DFT results

Ag self-diffusion in bulk fcc Ag | PBEsol (remark: the same calculation in r2SCAN missed its lab check) | formation energy of an Ag vacancy, E_f^vac: 0.99 eV | self-interstitial formation energy in Ag: 3.49 eV